Calculated properties

WC run on trigonal CGeSiSn (space group #156), (11-20) face, slab thickness = 7.4 Å (remark: doubtful: it includes the strain energy of another functional's geometry) finished: surface energy = 0.89 J/m²
PBE run on WMo3 (space group R-3m), (0001) surface, 5.4 Å film (remark: doubtful: it includes the strain energy of another functional's geometry) finished: surface energy = 3.26 J/m²
PET-OMAD-S (machine-learned potential) run on rhombohedral AsCdGeP (space group #160), (11-20) face, slab thickness = 4.1 Å finished: surface energy = 0.44 J/m²
PBEsol run on rhombohedral KLuS2 (space group #166), (11-20) face, slab thickness = 8.0 Å (remark: doubtful: it includes the strain energy of another functional's geometry) finished: surface energy = 0.72 J/m²
PBEsol run on theta-TaN (space group P-6m2), (11-20) surface, 4.4 Å film finished: surface energy = 3.54 J/m²
LDA run on monoclinic ordered In0.75Ga0.25Sb (space group #8), (010) face, slab thickness = 9.3 Å (remark: doubtful: it includes the strain energy of another functional's geometry) finished: surface energy = 0.51 J/m²
PBE run on orthorhombic SeTi (space group #62), (001) face, slab thickness = 12.3 Å (remark: doubtful: it includes the strain energy of another functional's geometry) finished: surface energy = 1.33 J/m²
EAM (force field) run on monoclinic AgAl (space group #10), (100) face, slab thickness = 8.6 Å finished: surface energy = 1.12 J/m²
PBEsol run on L12 Co3Pt, (111) face, slab thickness = 8.3 Å finished: surface energy = 2.20 J/m²
PBEsol run on orthorhombic O5Ta2 (space group #65), (010) face, slab thickness = 13.1 Å (remark: doubtful: it includes the strain energy of another functional's geometry) finished: surface energy = 0.79 J/m²
r2SCAN+D3(BJ) run on InGa2As2Sb (space group P3m1), (11-20) surface, 8.5 Å film (remark: doubtful: it includes the strain energy of another functional's geometry) finished: surface energy = 0.54 J/m²
LDA run on orthorhombic Cd2HgSeTe2 (space group #44), (010) face, slab thickness = 6.9 Å (remark: doubtful: it includes the strain energy of another functional's geometry) finished: surface energy = 0.39 J/m²
PET-MAD-S 1.6 (machine-learned potential) run on rhombohedral ordered In0.8Ga0.2P0.6Sb0.4 (space group #160), (11-20) face, slab thickness = 8.5 Å finished: surface energy = 0.46 J/m²
PW91 run on hexagonal ordered Hf0.5Zr0.5 (space group #187), (11-20) face, slab thickness = 9.5 Å (remark: doubtful: it includes the strain energy of another functional's geometry) finished: surface energy = 1.75 J/m²
PBE run on monoclinic GeSiW (space group #12), (100) face, slab thickness = 16.0 Å finished: surface energy = 1.89 J/m²
PBEsol run on trigonal CCdSiTe (space group #156), (11-20) face, slab thickness = 5.8 Å finished: surface energy = 0.44 J/m²
PBE run on rock-salt GaN (space group Fm-3m), (001) surface, 10.6 Å film (remark: doubtful: it includes the strain energy of another functional's geometry) finished: surface energy = 0.82 J/m²
LDA run on orthorhombic NiSi (space group #59), (001) face, slab thickness = 9.4 Å (remark: doubtful: it includes the strain energy of another functional's geometry) finished: surface energy = 2.23 J/m²
EAM (force field) run on AuAg (space group R-3m), (11-20) surface, 5.8 Å film finished: surface energy = 1.12 J/m²
PBE run on orthorhombic F3Y (space group #62), (010) face, slab thickness = 3.5 Å finished: surface energy = 0.35 J/m²
PBE+D3(BJ) run on trigonal CuInSe2 (space group #156), (11-20) face, slab thickness = 4.1 Å (remark: doubtful: it includes the strain energy of another functional's geometry) finished: surface energy = 0.45 J/m²
SevenNet-l3i5 (machine-learned potential) run on SnGe2N4 (space group P21/m), (010) surface, 6.4 Å film finished: surface energy = 1.59 J/m²
MACE-MPA-0 (machine-learned potential) run on Y2O3 (space group R-3c), (0001) surface, 10.1 Å film finished: surface energy = 1.38 J/m² [lab value: Y2O3 (cubic, Ia-3): mean surface energy = 1.66 J/m² (surface enthalpy)]
r2SCAN run on zinc-blende AlSb, (110) face, slab thickness = 11.0 Å finished: surface energy = 0.66 J/m²
PBE run on hexagonal HfMoN2 (space group #187), (11-20) face, slab thickness = 5.4 Å (remark: doubtful: it includes the strain energy of another functional's geometry) finished: surface energy = 0.92 J/m²
PET-OMAD-S (machine-learned potential) run on tetragonal NaSbZn (space group #129), (100) face, slab thickness = 6.7 Å finished: surface energy = 0.42 J/m²
r2SCAN run on fluorite-type H2Sc, (110) face, slab thickness = 5.0 Å finished: surface energy = 1.38 J/m²
PBEsol run on face-centered cubic Ag, (001) face, slab thickness = 8.1 Å finished: surface energy = 1.11 J/m² [lab value: Ag (Fm-3m): mean surface energy = 1.14 J/m²]
PET-OMat-S (machine-learned potential) run on rutile VO2 (space group P42/mnm), (100) surface, 6.8 Å film finished: surface energy = 1.04 J/m²
r2SCAN run on B2 KCl (space group Pm-3m), (110) surface, 7.9 Å film finished: surface energy = 0.24 J/m² [lab value: KCl (Fm-3m): mean surface energy = 0.11 J/m² (298 K)]
MACE-MPA-0 (machine-learned potential) run on monoclinic ordered Ga0.2Al0.8P0.8As0.2 (space group #8), (010) face, slab thickness = 7.9 Å finished: surface energy = 0.77 J/m²
PBE run on gamma′-Co3Ta, (111) face, slab thickness = 8.3 Å (remark: doubtful: it includes the strain energy of another functional's geometry) finished: surface energy = 2.77 J/m²